DFT results

## polar orthorhombic hafnium oxide [Pca2_1, no. 29], defect pair of titanium substituting for hafnium and carbon substituting for oxygen, charge -1, spin 1/2, on the O site with 3 Hf at a mean 2.10 Å, about C1 symmetry, nucleus: O with 3 Hf at 2.08 to 2.18 Å and 1 Ti at 2.38 Å, 2.79 Å from the atom with the most spin
HSE results
remark: this charge is never the stable one; the electron may be partly the host's own
oxygen-17 hyperfine interaction tensor eigenvalue closest to zero: -15.2 MHz
intermediate-magnitude principal value of the ¹⁷O hyperfine tensor: -15.3 MHz
oxygen-17 hyperfine interaction tensor eigenvalue farthest from zero: -28.4 MHz
core contribution to the ¹⁷O Fermi contact term: 3.14 MHz

## sapphire (alumina), defect pair of an oxygen interstitial and lanthanum substituting for aluminum, charge +2, spin 1, about C1 symmetry, nucleus: O with 4 Al at 1.86 to 2.02 Å, 4.81 Å from the atom with the most spin
HSE results
oxygen-17 hyperfine interaction tensor eigenvalue closest to zero: -1.80 MHz
intermediate-magnitude principal value of the ¹⁷O hyperfine tensor: -1.85 MHz
oxygen-17 hyperfine interaction tensor eigenvalue farthest from zero: -26.7 MHz
core contribution to the ¹⁷O Fermi contact term: 6.78 MHz